Calculated properties

* two H at a single O vacancy site in amorphous In Zn oxide with In and Zn in the atomic ratio 1:3, mean of the values at the individual sites: hybrid DFT (HSE06) (remark: a learned potential made the glass; not checked against measurements) reaction energy per H atom for vacancy filling by H2 gas (negative if favourable), vacancy charge 0 empty and 0 filled, E_F at the conduction band minimum 0.20 eV, reaction energy per H atom for vacancy filling by H2 gas (negative if favourable), vacancy charge +2 empty and 0 filled, E_F at the conduction band minimum 0.49 eV
* PbSnO3 crystallizing in the ilmenite structure type, R-3, cell relaxed at zero pressure: r2SCAN+rVV10 (remark: not checked against measurements; the ilmenite-type cell's phonons weren't tested) smallest lattice constant 5.443 Å, second-longest lattice constant 5.443 Å, longest unit-cell edge 19.169 Å, volume per formula unit 81.96 Å3, greatest distance of any atom from its ideal site 0.41 Å
* gas-phase ion-pair formation e⁻ + BMe2Et → BMeEt⁺ + CH3⁻ + e⁻: B2GP-PLYP-D3(BJ)//ωB97X-D3(BJ) (remark: not checked against measurements) thermodynamic threshold (T = 0 K) 10.26 eV
* gaseous Al2(dmae)2Cl4 in the saturated vapor over solid Al2(dmae)2Cl4, molecular crystal, space group P21/c, 2 formula units per primitive cell, hypothetical packing copied from the Ga analogue: r2SCAN-D4//rev-vdW-DF2 (remark: the same calculation in rev-vdW-DF2 missed its lab check on differences between like compounds; melting and decomposition are ignored; this method overstates metal-organics' vapor pressures, on average over tenfold) equilibrium mole fraction at the temperature corresponding to a vapor pressure of 1 mmHg 1
* Al7BN8 (space group Cm, #8), indium-on-aluminum substitution (InAl), alloy with ordered site occupancy, 4b crystallographic site with 4 adjacent nitrogen atoms, 1.90 Å away on average: DFT (r2SCAN) QTAIM charge of the In atom with the defect in the +2 charge state 1.57 e, QTAIM charge of the In atom with the defect in the 0 charge state 1.54 e, QTAIM charge of the In atom with the defect in the -1 charge state 1.23 e, QTAIM charge of the In atom with the defect in the -2 charge state 0.71 e
* amorphous In-Ga-Zn oxide (In:Ga:Zn = 1:3:6), Zn atom (neighbours O at 1.93, 1.95, 2.01 and 2.07 Å; nearest metal Zn at 3.09 Å; 4.46 Å from the defect) at an O vacancy (charge +1; the missing O was bonded to 1 In, 1 Ga and 2 Zn; nearest metals Ga at 1.8 Å, In at 2.0 Å, Zn at 2.1 Å, Zn at 2.1 Å and Zn at 3.5 Å): DFT (r2SCAN) (remark: not checked against measurements; a learned potential made the glass; the isotropic part lacks core polarization; this form is never the stable one in HSE06) A_iso(⁶⁷Zn) 14.7 MHz, smallest-magnitude ⁶⁷Zn A-tensor principal component 13.6 MHz, principal value of A(⁶⁷Zn) with the second-largest magnitude 13.8 MHz, zinc-67 principal hyperfine parameter A of largest magnitude 16.8 MHz
* vacancy-compensated Y-doped Pca2₁ HfO2, Y on 18.8% of cation sites and vacancies on 4.69% of O sites, zero stress, one Hf26Y6O61 special quasirandom structure (SQS): DFT (PBEsol) (remark: the polar phase is strongly distorted) lattice constant a 5.199 Å, cell length b 5.092 Å, cell parameter c 5.116 Å
* amorphous InGaZnO4 with a low mass density of 4.75 g cm⁻³, O atom (bonded to 1 In and 2 Ga at 1.83 to 2.18 Å), pristine structure from quench run 8: r2SCAN with semicore states (remark: such values missed their lab check; a learned potential made the glass) ¹⁷O quadrupole coupling C_Q (eQV_zz/h) 5.77 MHz
* cleavage of hydrogen from surface-bound SiHBr3, with SiBr3 and H both staying adsorbed, on tetragonal WSi2(112) terminated by silicon: harmonic transition-state theory on rev-vdW-DF2 (remark: this method missed its lab check on barriers) log10 of the forward rate constant in s⁻¹ at 200 °C 9.0, log10 of the forward rate constant in s⁻¹ at 300 °C 9.6, log10 of the forward rate constant in s⁻¹ at 400 °C 10.0, log10(k_rev/s⁻¹) at 300 °C, per site at unit coverages -2.5, log10 of the reactive sticking coefficient at 300 °C -3.1
* surface reaction TaNI4(a) → TaNI3(a) + I(a) on the N termination of ε-TaN(10-11): harmonic transition-state theory on RPBE//rev-vdW-DF2 log10 of the forward rate constant in s⁻¹ at 200 °C 12.2, log10 of the forward rate constant in s⁻¹ at 300 °C 12.3, log10 of the forward rate constant in s⁻¹ at 400 °C 12.3, log10(k_rev/s⁻¹) at 300 °C, per site at unit coverages 2.1
* breaking of the Si-O bond in a cluster model of SiO2, SiF3-OSi(OH)2F, on reaction with HF2⁻ in the aqueous phase, 1 M etchant, 3 more waters treated explicitly, associative channel: ωB97M-V/C-PCM//B3LYP-D4 (remark: this method missed its lab check) activation free energy at 25 °C (largest rise from the reactants or any earlier minimum) 24.8 kJ/mol, log10 of the pseudo-first-order Eyring rate constant per bond in s⁻¹ at 25 °C and 1 mol/L etchant 8.4
* amorphous Si3N4 with 4.3 NH2 and 4.3 NH per nm², reaction Ru(C6H6)(chd) → Ru(C6H6)* + chd (Ru(C6H6)(chd) = (benzene)(1,3-cyclohexadiene)ruthenium) at a full inhibitor layer of acetylacetone (enol) (bound by Hacac + NH2* → C5H7O2* + NH3; 3.4 per nm²), less one molecule per cell,, 1.16 nm² cell: optB88-vdW//r2SCAN+rVV10 (remark: not checked against measurements; a spectator ligand has slipped on or left its metal; its edge-sharing tetrahedra may be unusually reactive; one patch of a glass that a learned potential made; the slab has a lower form) E(separated products) − E(separated reactants) 2.64 eV
* amorphous oxide with a metal composition of In:Ga:Zn = 4:2:3, O atom (neighbours Ga at 1.89 Å (which has 5 O), Zn at 2.08 Å (5 O), In at 2.10 Å (6 O), In at 2.26 Å (6 O)), no defects, quench #4, broadening = 1 eV, energy calibrated to expt. ZnO peak: r2SCAN with a full core hole (remark: not checked against measurements; a learned potential made the glass) O K-edge σ_abs at peak 1 of 4 1.15 Mb, O K-edge absorption cross section at the 2nd of 4 peaks 0.60 Mb, photoabsorption cross-section σ at the 3rd of 4 O K-edge peaks 0.71 Mb, absolute height of the 4th of 4 oxygen K-edge XAS peaks 0.42 Mb
* the gas-phase reaction Al(CH3CH(CH2)CH3)2I → AlI + CH3CH(CH3)CH2CH2CH(CH3)CH3: r2SCAN+rVV10//PBE0-D3(BJ) (remark: not checked against measurements) heat of reaction, ΔH, at 298 K 112.7 kJ/mol
* a-GaZnO (Ga:Zn = 5:1), O atom (bonded to 3 Ga; 3.05 Å from the defect) (the lower in coupling of 2 such) at an O vacancy holding one H (charge +1; as H on metal; the missing O was bonded to 2 Ga and 2 Zn; nearest metals Ga at 1.9 Å, Zn at 2.0 Å, Zn at 2.3 Å, Ga at 2.4 Å and Ga at 3.2 Å): HSE06 on r2SCAN geometries (remark: such values missed their lab check; a learned potential made the glass; the sign means little, as η is near 1) ¹⁷O quadrupole coupling C_Q (eQV_zz/h) -5.67 MHz
* gaseous TiCl2(NMe2)2⁻, doublet, anion of: dichlorobis(dimethylamido)titanium: ωB97X-D3(BJ) stockholder (Hirshfeld) charge on Ti 0.34 e, q_Hirshfeld per Cl atom -0.38 e, Hirshfeld partial charge on each N(CH3)2 ligand -0.29 e, Hirshfeld ρ_s(Ti) 0.90, Hirshfeld spin population on each Cl atom 0.03, spin population per NMe2 group (Hirshfeld) 0.03
* a-Al2O3 with an OH site density of 7.2 sites/nm², SiH2Cl2 adsorbed, 1.11 nm² of surface per supercell: ωB97M-V//r2SCAN+rVV10 (remark: not checked against measurements; includes a surface proton's move; one patch of a glass that a learned potential made; the slab has a lower form) energy change on adsorption of the intact molecule (negative if bound) -1.15 eV
* gas-phase dissociative electron attachment e⁻ + CH3C≡CH → CH2C≡CH + H⁻, parent molecule: propyne: B2GP-PLYP-D3(BJ)//ωB97X-D3(BJ) (remark: not checked against measurements) thermodynamic threshold (T = 0 K) 3.31 eV
* Ge(100)-(2×1), with one Cl on each dimer atom, etch step (*Ge)2(*GeCl)GeCl + HCl(g) → (*Ge)(*GeCl)GeCl2 + *GeH (HCl breaking the Ge-Ge back bond), 1.28 nm² cell: rev-vdW-DF2//r2SCAN+rVV10 (remark: not checked against measurements) adsorption energy of the unreacted molecule (negative = exothermic) -0.14 eV, reaction energy from the separated reactants to the product 0.36 eV
* gaseous AlMe(PH3), name: methyl(phosphine)aluminium: PBE0-D3(BJ)//ωB97X-D3(BJ) (remark: not checked against measurements; more diffuse functions might bind the anion more; the ion is at best metastable) EA_adiab 0.27 eV, E(neutral) − E(anion) at the anion's equilibrium geometry 0.43 eV
* the reaction OH* → H* + O* on Ir(111) precovered with 5.8 O per nm², 1.03 nm² cell: harmonic transition-state theory on r2SCAN+rVV10//rev-vdW-DF2 (remark: the same calculation in rev-vdW-DF2 missed its lab check on clean surfaces' barriers; the barrier may be too high, as the path starts above the reactants' lowest state) log10 of the forward rate constant in s⁻¹ at 200 °C -1.8, log10 of the forward rate constant in s⁻¹ at 300 °C 0.7, log10 of the forward rate constant in s⁻¹ at 400 °C 2.4, log10(k_rev/s⁻¹) at 300 °C, per site at unit coverages 1.4
* Al(NMe2)3 adsorbed on bare anatase TiO2(101), not dissociated, surface concentration 0.86E14 cm-2: r2SCAN+rVV10 (remark: the gap nearly closes, so it's sensitive to the cell and method; at best metastable, as a reacted form is lower in r2SCAN+rVV10) Bader net charge on the adsorbed molecule or its fragments 0.60 e, change in vacuum level on adsorption -0.63 eV
* amorphous In-Ga-Zn oxide (In:Ga:Zn = 3:1:2), In atom (with a share of the trapped electrons; neighbours O at 2.27, 2.33 and 2.35 Å; nearest metal Zn at 3.32 Å; 1.66 Å from the defect) at an O vacancy (charge 0; the missing O was bonded to 2 In and 1 Ga; nearest metals In at 1.7 Å, In at 2.3 Å, Ga at 2.4 Å, Ga at 3.1 Å and Zn at 3.5 Å): LAK ΔSCF on r2SCAN geometries (remark: not checked against measurements; a learned potential made the glass; it may ionize in a larger cell) XPS chemical shift ΔE_b of the In 3d level relative to its mean in the defect-free film -0.45 eV
* gas-phase reaction TiCl → Ti + Cl: a collision-limit estimate on ωB97M-V//PBE0-D3(BJ) (remark: not checked against measurements; a ground state's spin is unsure) log₁₀ of the upper-bound high-pressure-limit rate coefficient in s⁻¹ at 200 °C -31.9, log₁₀ of the upper-bound high-pressure-limit rate coefficient in s⁻¹ at 300 °C -23.8, log₁₀ of the upper-bound high-pressure-limit rate coefficient in s⁻¹ at 400 °C -18.0